Calculations on an ordered monolayer of the alkyne C8H6 (R-C≡CH → RCC* + ½ H2, R = phenyl) on W(110) (clean surface) with optB88-vdW on rev-vdW-DF2 geometries (remark: this kind of calculation missed its lab check) yield a packing density with the lowest energy per molecule among 3.54, 4.04 and 4.72 of 3.54 molecules/nm².
Calculations on one H2 molecule in amorphous SiO2 (at one cell's lowest site, centred 3.04 Å from the nearest atom of the undisturbed glass, closest contact H to O 2.75 Å) with PBE0-D3(BJ) on r2SCAN+rVV10 geometries (remark: not checked against measurements; a learned potential made the glass) yield a solution energy E_sol (gas-phase reference, negative = bound) of -0.16 eV.
With binary-encounter-Bethe (BEB) theory on Hartree-Fock orbitals with an ωB97M-V threshold, we obtain for gaseous GeMe2(NMe2) (name: (dimethylamido)dimethylgermanium) (remark: not checked against measurements) a total electron impact ionisation cross-section at 8 eV of 0.265 Å², a total electron impact ionisation cross-section at 10 eV of 0.706 Å², a total electron impact ionisation cross-section at 12 eV of 1.35 Å², a total electron impact ionisation cross-section at 15 eV of 2.76 Å², a total electron impact ionisation cross-section at 20 eV of 6.58 Å² and a total electron impact ionisation cross-section at 30 eV of 12.1 Å².
With DLPNO-CCSD(T)/CBS//B3LYP-D4 plus ωB97M-V/SMD solvation, we obtain for Si–N bond cleavage by aqueous OH⁻ in the silicon nitride cluster model Si(NH2)2F-NHSiH3 (1 further explicit water, etchant at 1 mol/L, associative path) (remark: this method missed its lab check; the change with temperature is unreliable; with so few waters the separated reactants lie too high, so the etchant seems too reactive; ωB97M-V's Si-N barriers are far below those from measured etch rates) a log10 of the reaction rate per bond in 1/s from the Eyring equation at 80 °C with 1 M etchant of 5.3.